ordered SiSe₀.₅S₁.₅ (Cm), electrons / HSE06 with spin–orbit coupling / 900 K Seebeck coefficient when doped to 1e+18 carriers per cubic centimeter: -668 μV K⁻¹ / 900 K Seebeck coefficient when doped to 1e+19 carriers per cubic centimeter: -470 μV K⁻¹ / 900 K Seebeck coefficient when doped to 1e+20 carriers per cubic centimeter: -275 μV K⁻¹ / 900 K Seebeck coefficient when doped to 1e+21 carriers per cubic centimeter: -107 μV K⁻¹
RuScP (P6̄2m), electrons / r²SCAN with spin–orbit coupling (remark: The undoped crystal's own electrons and holes change the coefficient by 10 μV/K or more up to 10²¹ per cm³ at 300 K, up to 10²¹ at 600 K and up to 10²¹ at 900 K, and the second set's often at heavier doping and lower temperature too. Those values, of which some even have their sign reversed, hang on the overlap, and on giving electrons and holes the same relaxation time. r2SCAN can close a real gap. HSE06 gives these bands no gap) / 900 K Seebeck coefficient when doped to 1e+18 carriers per cubic centimeter: -1 μV K⁻¹ / 900 K Seebeck coefficient when doped to 1e+19 carriers per cubic centimeter: -1 μV K⁻¹ / 900 K Seebeck coefficient when doped to 1e+20 carriers per cubic centimeter: -1 μV K⁻¹ / 900 K Seebeck coefficient when doped to 1e+21 carriers per cubic centimeter: 2 μV K⁻¹
ZrHf₂Se₆ (C2/m), holes / r²SCAN with spin–orbit coupling (remark: The undoped crystal's own electrons and holes change the coefficient by 10 μV/K or more up to 10¹⁸ per cm³ at 600 K and up to 10¹⁹ at 900 K, and the second set's often at heavier doping and lower temperature too. Those values hang on the gap, and on giving electrons and holes the same relaxation time. r2SCAN usually makes a gap too narrow. HSE06 gives these bands a gap of 0.77 eV) / 900 K Seebeck coefficient when doped to 1e+18 carriers per cubic centimeter: 2 μV K⁻¹ / 900 K Seebeck coefficient when doped to 1e+19 carriers per cubic centimeter: 200 μV K⁻¹ / 900 K Seebeck coefficient when doped to 1e+20 carriers per cubic centimeter: 226 μV K⁻¹ / 900 K Seebeck coefficient when doped to 1e+21 carriers per cubic centimeter: 87 μV K⁻¹
Ti₄BaO₉ (Pmmn), electrons / r²SCAN with spin–orbit coupling / 900 K Seebeck coefficient when doped to 1e+18 carriers per cubic centimeter: -779 μV K⁻¹ / 900 K Seebeck coefficient when doped to 1e+19 carriers per cubic centimeter: -580 μV K⁻¹ / 900 K Seebeck coefficient when doped to 1e+20 carriers per cubic centimeter: -383 μV K⁻¹ / 900 K Seebeck coefficient when doped to 1e+21 carriers per cubic centimeter: -196 μV K⁻¹
RbCdCO₃F (P6̄m2), electrons / HSE06 with spin–orbit coupling / 900 K Seebeck coefficient when doped to 1e+18 carriers per cubic centimeter: -530 μV K⁻¹ / 900 K Seebeck coefficient when doped to 1e+19 carriers per cubic centimeter: -333 μV K⁻¹ / 900 K Seebeck coefficient when doped to 1e+20 carriers per cubic centimeter: -152 μV K⁻¹
AgP₁₅ (P1̄), holes / r²SCAN with spin–orbit coupling (remark: The undoped crystal's own electrons and holes change the coefficient by 10 μV/K or more up to 10¹⁸ per cm³ at 900 K, and the second set's often at heavier doping and lower temperature too. Those values hang on the gap, and on giving electrons and holes the same relaxation time. r2SCAN usually makes a gap too narrow. HSE06 gives these bands a gap of 1.64 eV) / 900 K Seebeck coefficient when doped to 1e+18 carriers per cubic centimeter: 640 μV K⁻¹ / 900 K Seebeck coefficient when doped to 1e+19 carriers per cubic centimeter: 487 μV K⁻¹ / 900 K Seebeck coefficient when doped to 1e+20 carriers per cubic centimeter: 289 μV K⁻¹ / 900 K Seebeck coefficient when doped to 1e+21 carriers per cubic centimeter: 89 μV K⁻¹
TiZr₂Pb₃O₉ (Cm), holes / r²SCAN with spin–orbit coupling / 900 K Seebeck coefficient when doped to 1e+18 carriers per cubic centimeter: 676 μV K⁻¹ / 900 K Seebeck coefficient when doped to 1e+19 carriers per cubic centimeter: 478 μV K⁻¹ / 900 K Seebeck coefficient when doped to 1e+20 carriers per cubic centimeter: 285 μV K⁻¹ / 900 K Seebeck coefficient when doped to 1e+21 carriers per cubic centimeter: 130 μV K⁻¹
brushite CaHPO₄·2H₂O, holes / r²SCAN with spin–orbit coupling (remark: The holes are so heavy that they may hop rather than move in bands, which the calculation assumes) / 900 K Seebeck coefficient when doped to 1e+18 carriers per cubic centimeter: 842 μV K⁻¹ / 900 K Seebeck coefficient when doped to 1e+19 carriers per cubic centimeter: 644 μV K⁻¹ / 900 K Seebeck coefficient when doped to 1e+20 carriers per cubic centimeter: 445 μV K⁻¹ / 900 K Seebeck coefficient when doped to 1e+21 carriers per cubic centimeter: 244 μV K⁻¹
HgAg₂GeS₄ (Pc), holes / r²SCAN with spin–orbit coupling (remark: The undoped crystal's own electrons and holes change the coefficient by 10 μV/K or more up to 10¹⁹ per cm³ at 900 K, and the second set's often at heavier doping and lower temperature too. Those values hang on the gap, and on giving electrons and holes the same relaxation time. r2SCAN usually makes a gap too narrow. HSE06 gives these bands a gap of 1.54 eV) / 900 K Seebeck coefficient when doped to 1e+18 carriers per cubic centimeter: 198 μV K⁻¹ / 900 K Seebeck coefficient when doped to 1e+19 carriers per cubic centimeter: 538 μV K⁻¹ / 900 K Seebeck coefficient when doped to 1e+20 carriers per cubic centimeter: 352 μV K⁻¹ / 900 K Seebeck coefficient when doped to 1e+21 carriers per cubic centimeter: 172 μV K⁻¹
AlNi₂Ti₂Sb (I4̄2d), electrons / HSE06 with spin–orbit coupling / 900 K Seebeck coefficient when doped to 1e+18 carriers per cubic centimeter: -331 μV K⁻¹ / 900 K Seebeck coefficient when doped to 1e+19 carriers per cubic centimeter: -432 μV K⁻¹ / 900 K Seebeck coefficient when doped to 1e+20 carriers per cubic centimeter: -303 μV K⁻¹ / 900 K Seebeck coefficient when doped to 1e+21 carriers per cubic centimeter: -129 μV K⁻¹
Ca4Mg4Fe3H22 (P-43m), electrons / HSE06 with spin–orbit coupling / 900 K Seebeck coefficient when doped to 1e+18 carriers per cubic centimeter: -744 μV K⁻¹ / 900 K Seebeck coefficient when doped to 1e+19 carriers per cubic centimeter: -546 μV K⁻¹ / 900 K Seebeck coefficient when doped to 1e+20 carriers per cubic centimeter: -350 μV K⁻¹ / 900 K Seebeck coefficient when doped to 1e+21 carriers per cubic centimeter: -170 μV K⁻¹
Ca3InAs2N (Immm), electrons / HSE06 with spin–orbit coupling / 900 K Seebeck coefficient when doped to 1e+18 carriers per cubic centimeter: -97 μV K⁻¹ / 900 K Seebeck coefficient when doped to 1e+19 carriers per cubic centimeter: -128 μV K⁻¹ / 900 K Seebeck coefficient when doped to 1e+20 carriers per cubic centimeter: -128 μV K⁻¹